r²SCAN predicts that FeMgY in Cmcm has a worst-axis ρ0λ of 67.5 ×10⁻¹⁶ Ω m².
r²SCAN predicts that PtRuTa2 in I4/mmm has a worst-axis ρ0λ of 13.2 ×10⁻¹⁶ Ω m².